DFT results

[a mean-field microkinetic model on r2SCAN+rVV10//rev-vdW-DF2 (worse than guessing on published processes)] thermal ALD of Ru on Ru(0001) from Ru(cod)(CO)3, then O2, then H2, doses: 10 Pa for 2 s then 100 Pa for 10 s then 100 Pa for 10 s, with 5 s purges, cod: 1,5-cyclooctadiene (remark: this model missed its lab check; the model has no sink for the precursor's carbon, so any that stays limits growth; self-limited growth): net Ru loading per cycle at T = 400 °C = 2.2 atoms/nm²
[a mean-field microkinetic model on RPBE//rev-vdW-DF2 (worse than guessing on published processes)] thermal ALD of RuSi with RuF₅ as the first precursor and Si₃H₈ as the co-reactant on the Ru/Si-terminated (110) face of CsCl-structured RuSi, doses: 10 Pa for 2 s then 100 Pa for 10 s, with 5 s purges (remark: this model missed its lab check; saturation is unsure, as dense layers rebuild the surface; no growth of RuSi; that may be false, as this functional puts deposition too far uphill; the amount may depend on the film's assumed reach; a gap in growth may be false, as a full layer can jam in the model): net Ru loading per cycle at T = 300 °C = 0.00 atoms/nm², net Si loading per cycle at T = 300 °C = 0.0061 atoms/nm², net Ru loading per cycle at T = 400 °C = 0.093 atoms/nm², net Si loading per cycle at T = 400 °C = 0.14 atoms/nm²